Simulation summary

## Al2Ga2Mg (100) (space group I4/mmm), 10.3 Å thick film
PBEsol+D3 results
work function: 4.33 eV

## LiNbO3-type MgO3Ti
HSE06 results
median energy of the optical transitions: 8.865 eV